First-principles data

Calculations on an atomically thin sheet of ordered TiS1.5Se0.5 (Cm) (1 layer) with LDA yield a calculated bandgap energy of 0.23 eV.

Calculations on an atomically thin sheet of ZrSnS2Se2 (Pm) (2 layers) with r2SCAN+D3(BJ) yield a cleavage energy of 0.31 J m-2.

With r2SCAN, we obtain for a neutral Si vacancy (site 4 of 5) in Ge7Si5 (P3m1) (48-atom cell, Si-rich) (remark: doubtful) a defect formation enthalpy ΔHf of 2.56 eV.

Calculations on the (010) surface of TiSnO4 (Cmmm) (10.1 Å film) with PBE yield a calculated direct gap Eg,dir of 1.513 eV.

With r2SCAN+D3(BJ), we obtain for TaW2ZrSe8 (Pmm2) an atomic volume of 22.0 Å³ per atom.

Calculations on a neutral Si vacancy (site 2 of 2) in SnGeSi2O8 (Cmm2) (24-atom cell) with HSE06 yield a calculated width of the largest electronic gap close to EF of 2.735 eV, a calculated E_LUMO − E_HOMO of 0.000 eV, a total spin moment per cell of 4 μB and a maximum atom-resolved spin moment of 0.648 μB.

With PBE+D3, we obtain for the (0001) surface of alpha-quartz GeO2 (P3221) (9.5 Å film) an ionization potential (IP) of 8.18 eV.

With PBE, we obtain for HfZr3Si4S4 (I4mm) a compression modulus of 126 GPa.

Calculations on gallium phosphate(100) surface (I-4) (7.5 Å film) with MS2 yield a CBM depth below vacuum of 5.30 eV.

Calculations on ordered Sc0.5In0.5N (P4/mmm) with LAK yield a calculated width of the largest electronic gap close to EF of 1.362 eV and a calculated E_LUMO − E_HOMO of 1.362 eV.

Calculations on an Al-for-Cd substitution in ordered Cd0.5Zn0.5S (P-4m2) (1 in 8) with PET-OMAD-S (machine-learned potential) yield a substitutional energy of -0.54 eV.

Calculations on Fe substituting for Al in B2 IrAl (Pm-3m) (1 in 16) with RPBE yield a total spin moment per cell of 4.088 μB and a maximum atom-resolved spin moment of 3.096 μB.

Calculations on Ti substituting for Zr in ZrNb3C4 (R-3m) (1 in 4) with r2SCAN yield a substitutional energy of 0.19 eV.

With PBE0, we obtain for SnGe3Se2Te2 (Pm) (remark: doubtful: the step to a band edge, which was taken from another method's bands, may not hold here) a calculated width of the largest electronic gap close to EF of 1.589 eV and a calculated E_LUMO − E_HOMO of 1.589 eV.

Calculations on the (100) surface of MnP-type PdSi (Pnma) (8.3 Å film) with WC (remark: doubtful: it includes the strain energy of another functional's geometry) yield a specific surface energy of 1.77 J m-2.

Calculations on a Se-for-Te substitution in a sheet of molybdenum ditelluride (1 in 24) with PBEsol yield a lattice parameter a of 3.482 Å, a distance between the outermost atomic planes of 3.704 Å, a ⟨d⟩ from the doped site to its 3 NNs of 2.523 Å and a relative variation of the area per atom of -0.571 %.

Calculations on NiCu5(010) surface (C2/m) (11.3 Å film) with r2SCAN (remark: doubtful: it includes the strain energy of another functional's geometry) yield a specific surface energy of 1.84 J m-2.

With LDA, we obtain for a neutral Sn vacancy in Rb2Sn2O3 (R-3m) (28-atom cell, from the pure elements) (remark: doubtful: it includes the strain energy of another functional's geometry) a defect formation enthalpy ΔHf of 3.85 eV.

With r2SCAN+D3(BJ), we obtain for an Al-for-Si substitution (site 1 of 2) in La2Pt3AuSi4 (C2) (1 in 12) (remark: doubtful: it includes the strain energy of another functional's geometry) a substitutional energy of -0.32 eV.

With r2SCAN, we obtain for nickel monosilicide(001) surface (Pmmn) (9.4 Å film) a density of states within about 0.2 eV of the Fermi energy of 0.400 states/eV per atom.

With MS2, we obtain for Al2In2Sb3N (Cmm2) (remark: doubtful: it includes the strain energy of another functional's geometry) a formation energy referenced to the P-43m phases of In4Sb3N and Al4Sb3N of -19.80 meV/atom.

Calculations on gallium niobate(110) surface (C2/m) (10.8 Å film) with PBEsol yield a specific surface energy of 0.77 J m-2.

With PBE, we obtain for a N-for-O substitution (site 1 of 6) in LaGd3O6 (Pm) (1 in 18) a substitutional energy of 5.26 eV.

Calculations on a neutral As vacancy (site 6 of 6) in In2Ga3AlAs6 (Cm) (36-atom cell, from the pure elements) with PBEsol (remark: doubtful) yield a defect formation enthalpy ΔHf of 3.46 eV.